DFT results

[DFT-PBE] InGaZnO4 (R3m), (11-20) surface, 6.7 Å film: ionization energy = 6.34 eV
[PBE+rVV10L] GaAl3In4S4Se4 (No. 6) (remark: doubtful: it includes the strain energy of another functional's geometry): ΔH_f = -0.60 eV atom⁻¹
[MACE-MPA-0 (machine-learned potential)] BiSb3Te6 (No. 8), neutral Bi_Sb center (site 2 of 3), 30-atom cell, μ_i = μ_i(pure element) (remark: doubtful: it includes the strain energy of another functional's geometry): defect formation energy = -0.16 eV
[DFT-PBEsol] TiSi (No. 65): average DOS within approximately ±0.4 eV of the Fermi level = 0.593 states/eV per atom
[PBE+D3(BJ)] AlOCl (No. 59), atomically thin sheet, 2 layers thick: cleavage energy E_cl = 0.24 J m-2
[RPBE] Rb2KVF6 (Fm-3m), O substituting for F, 8.33% O (remark: doubtful): average DOS within approximately ±0.4 eV of the Fermi level = 0.235 states/eV per atom, electron spin polarization in an energy window around E_F = 99.82 %
[SevenNet-0 (machine-learned potential)] Fe4Se3S, atomically thin sheet: ΔH_f = -0.37 eV atom⁻¹
[DFT-r2SCAN] ScCu2N2Cl (P-6m2), (11-20) surface, 4.8 Å film: mean nearest-neighbour distance = 1.977 Å, distance between the top and bottom atomic planes of the slab = 4.388 Å, shortest interatomic distance d_min = 1.881 Å
[SCAN] ScAlN2 (P-6m2), (11-20) surface, 7.0 Å film: electron affinity (EA) = 2.05 eV
[HSE06@PBE] HfO2 (No. 61), (001) face, 10.1-Å-thick slab: computed smallest valence-to-conduction band gap at the same k-point = 5.137 eV [experiment: bulk HfO2 (phase not stated): smallest direct gap = 5.9 eV]
[DFT-PBEsol] Al4Sb3P (No. 215): computed energy band gap = 0.74 eV
[DFT-r2SCAN] WVTaN3 (No. 174): average DOS within approximately ±0.4 eV of the Fermi level = 0.521 states/eV per atom